Crystal, Symmetry, System, measured, Functional, Remark, Result
rhombohedral Ge3Si3N8, R3, "neutral Si interstitial (Si_i), 28 atoms/cell", -, DFT-r2SCAN, -, calculated largest gap near EF 2.023 eV; calculated HOMO-LUMO energy gap ΔEHL 2.023 eV
trigonal CdZn7S8, P3m1, "Ag on the Cd site (Ag_Cd), 1 out of 4", -, r2SCANh, doubtful, calculated largest gap near EF 2.117 eV; total spin magnetic moment of the cell 1 Bohr magnetons; maximum site-projected spin moment 0.172 Bohr magnetons
HgSO4, -, "Ga substituting for Hg in a sheet, 1 in 4", -, HSE06@PBE, doubtful, calculated largest gap near EF 1.881 eV
rhombohedral InGaO3, R3c, -, "InGaO3 (β-Ga2O3 type, C2/m): band gap = 3.3 eV (approximate)", DFT-PBE, -, calculated largest gap near EF 1.705 eV; calculated HOMO-LUMO energy gap ΔEHL 1.705 eV
cubic cesium aluminate, Fd-3m, -, -, WC, -, calculated largest gap near EF 4.389 eV; calculated HOMO-LUMO energy gap ΔEHL 4.389 eV
triclinic Ga5AlP3As3, P1, -, -, HSE03, -, calculated largest gap near EF 1.790 eV; calculated HOMO-LUMO energy gap ΔEHL 1.790 eV
cubic SiGe3C4, P-43m, "In on the Si site (In_Si), 1 out of 4", -, GFN1-xTB (tight binding), -, calculated largest gap near EF 2.817 eV; calculated HOMO-LUMO energy gap ΔEHL 0.000 eV
In2SeS, -, "Sb substituting for Se in a sheet, under -1.2% of biaxial strain in its plane, 11.1% Sb", -, HSEsol, -, calculated largest gap near EF 1.406 eV; calculated HOMO-LUMO energy gap ΔEHL 0.115 eV; total spin magnetic moment of the cell 1 Bohr magnetons; maximum site-projected spin moment 0.260 Bohr magnetons
tetragonal Al4P3As, P-4m2, at a (001) biaxial strain of +1.5%, -, PBE+D3(BJ), -, calculated largest gap near EF 1.468 eV; calculated HOMO-LUMO energy gap ΔEHL 1.468 eV
orthorhombic WMo3S8, Pmm2, -, -, DFT-HSE06, -, calculated largest gap near EF 1.352 eV; calculated HOMO-LUMO energy gap ΔEHL 1.352 eV
orthorhombic Mg2BiVO6, Pnma, -, -, DFT-HSE06, -, calculated largest gap near EF 4.531 eV; calculated HOMO-LUMO energy gap ΔEHL 4.531 eV
orthorhombic In2GaP3, Imm2, "Ge on the Ga site (Ge_Ga), 1 out of 5", -, mBJ, -, calculated largest gap near EF 1.423 eV; calculated HOMO-LUMO energy gap ΔEHL 0.000 eV
2H-WTe2, P63/mmc, "S substituting for Te, 1 in 16", "WTe2 (1T', 6-layer polytype): band gap = 0.06 eV (quantum spin Hall monolayer on bilayer graphene/6H-SiC, ARPES)", HSE06@PBE, -, calculated largest gap near EF 1.139 eV; calculated HOMO-LUMO energy gap ΔEHL 1.139 eV
rhombohedral Zn3GeO4, R3m, "neutral Zn vacancy (V_Zn) (site 1 of 3), 32 atoms/cell", -, HSE06@PBE, "doubtful: the cells may differ in a second way, such as a distortion that only some of them made, so their differences needn't come from the stated change", calculated largest gap near EF 1.979 eV; calculated HOMO-LUMO energy gap ΔEHL 1.979 eV
trigonal In3GaSe2S2, P3m1, at a (0001) biaxial strain of +1.5%, -, HSE06@PBE, -, calculated largest gap near EF 0.560 eV; calculated HOMO-LUMO energy gap ΔEHL 0.560 eV
Bi3SbTe6, R3m, "As substituting for Te (site 4 of 6), 5.56% As", -, r2SCAN+D4, -, calculated largest gap near EF 0.406 eV; calculated HOMO-LUMO energy gap ΔEHL 0.000 eV